Calculated properties

When rhombohedral NaIO3 in R3c is calculated with r2SCAN, the magnetic moment is 0.0 μB per atom.
We ran r2SCAN on orthorhombic BaPF in P222_1 and found that its magnetic moment is 0.0 μB per atom.
We ran HSE06+D3 on orthorhombic Co2Sr3O5Br2 in Cmce and found that its magnetic moment is 0.0 μB per atom.
We ran r2SCAN on orthorhombic PtSi in Pnma and found that its magnetic moment is 0.0 μB per atom.
We ran r2SCAN on monoclinic Zr3MnN5 in C2/m (remark: the magnetic order is undecided) and found that its magnetic moment is 0.1 μB per atom.
When monoclinic Nb2SnSbO7F in P2_1 is calculated with HSE06, the magnetic moment is 0.0 μB per atom.
We ran r²SCAN+rVV10 on orthorhombic Ta2PdO7 in Pnma and found that its magnetic moment is 0.0 μB per atom.
When monoclinic Sn2SbO6 in P2_1 is calculated with r²SCAN+rVV10, the magnetic moment is 0.0 μB per atom.
We ran r²SCANh on KNaMo2O6 in P4/mmm and found that its magnetic moment is 0.0 μB per atom.
When orthorhombic FeCrGe in Pmmn is calculated with r2SCAN, the magnetic moment is 0.0 μB per atom.
When CuFe5N4 in Pmm2 is calculated with r2SCAN, the magnetic moment is 0.3 μB per atom.
We ran r2SCAN on manganochromite (Cr2MnO4) and found that its magnetic moment is 0.3 μB per atom. Experimentally, Cr2MnO4 (Fd-3m) has a saturation moment per atom of 0.171 μB (spinel, net moment below Curie temperature, conical spiral structure).